Crystal  Case  Functional  Remark  ω_harm (lowest mode of the band) [1/cm]  ω_harm (highest mode of the band) [1/cm]
hydroxylated (101) face of α-cristobalite SiO2 with 4.9 OH nm⁻² present as single silanols  band of the umbrella of CH3 bonded to Si (2 modes per cell) at the reacting site after the step O-H* + SiMe3(OEt) → O-SiMe2(OEt)* + CH4, 1.6 nm² surface cell  r²SCAN+rVV10  such values missed their lab check in r2SCAN+rVV10; the product may have lower forms  1275  1282